DFT results

r²SCAN predicts that SnAg$_2$CdS$_4$ (I-4) has a mean electron effective mass of 0.13 m_e.
r²SCAN predicts that Al$_2$S$_2$Se (Imm2) has a mean electron effective mass of 0.40 m_e.
HSE06 gives BeZnSn2As4 (I-42m) a mean electron effective mass of 0.13 m_e.
GGA-PBEsol predicts that GaCu$_2$BS$_4$ (I-42m) (remark: doubtful) has a mean electron effective mass of 0.22 m_e.
r²SCAN gives Ca2SeF2 (I4/mmm) (remark: doubtful) a mean electron effective mass of 0.59 m_e.
LDA predicts that SnAuAgLi$_2$S$_4$ (I222) has a mean electron effective mass of 0.21 m_e.
GGA-PBEsol gives Mg$_5$STe$_4$ (Imm2) a mean electron effective mass of 0.20 m_e.
PBEsol+D3 gives BiAgF$_4$ (I4$_1$/amd) a mean electron effective mass of 1.04 m_e.
r²SCAN predicts that CaLa2SnO6 (R3) has a mean electron effective mass of 0.70 m_e.
r²SCAN predicts that Li2InAlTe4 (I-4) has a mean electron effective mass of 0.53 m_e.
optB88-vdW gives Zn$_3$TeS$_2$ (I2$_1$2$_1$2$_1$) a mean electron effective mass of 0.09 m_e.
GGA-PBEsol gives Ga$_2$SSe$_2$ (Cm) a mean electron effective mass of 0.14 m_e.
r2SCAN+D3(BJ) gives Ca$_4$Cl$_3$FAt$_4$ (I-42m) a mean electron effective mass of 0.27 m_e.
HSE06 predicts that InSbO$_3$ (R3m) has a mean electron effective mass of 0.44 m_e.
TASK gives GaBP$_2$ (P3m1) a mean electron effective mass of 0.30 m_e.
GGA-PBEsol predicts that Cs2AuI (R-3m) has a mean electron effective mass of 0.39 m_e.
r2SCAN+D3(BJ) predicts that Ga$_4$Br$_3$Cl (Cm) (remark: doubtful: it relaxed to a cell whose proportions differ from the given one's by over 8%) has a mean electron effective mass of 0.18 m_e.
GGA-PBEsol gives Y$_3$LaO$_8$ (Cm) a mean electron effective mass of 0.63 m_e.
r²SCAN predicts that Al$_4$C$_2$SSe (I-4) has a mean electron effective mass of 0.32 m_e.
MGGAC gives TiPbTeO$_6$ (P312) a mean electron effective mass of 0.85 m_e.
r2SCAN+rVV10 gives Ba2BiNbO6 (C2/m) a mean electron effective mass of 0.53 m_e.
optB86b-vdW predicts that SnGa$_2$MgAs$_4$ (I-42m) (remark: doubtful: the gap is so narrow that the bands may be inverted) has a mean electron effective mass of 0.02 m_e.
rev-vdW-DF2 gives PoTeCl2 (C2/m) a mean electron effective mass of 0.20 m_e.
mTASK predicts that Ag2HgGeS2Te2 (C2) has a mean electron effective mass of 0.12 m_e.
PBEsol+D3(BJ) gives BeCd4Se5 (I-4) a mean electron effective mass of 0.08 m_e.
r²SCAN gives YLaRbKTe$_4$ (P2/m) (remark: doubtful) a mean electron effective mass of 0.54 m_e.
r2SCAN+SOC gives BiTlAg$_2$I$_4$Br$_2$ (P1) a mean electron effective mass of 0.65 m_e.
r²SCAN predicts that ZnLi$_4$As$_2$ (R-3m) has a mean electron effective mass of 0.54 m_e.
GGA-PBEsol gives La$_2$Sr$_3$O$_5$Te (P4/mmm) a mean electron effective mass of 0.30 m_e.
r2SCAN+D3(BJ)-ATM predicts that TaTlK$_2$Se$_4$ (I-42m) has a mean electron effective mass of 1.06 m_e.
r²SCAN gives SnTlCsCl$_5$Br (Imm2) a mean electron effective mass of 0.52 m_e.
HSE06 gives TaAg$_3$SSe$_3$ (R3m) a mean electron effective mass of 0.57 m_e.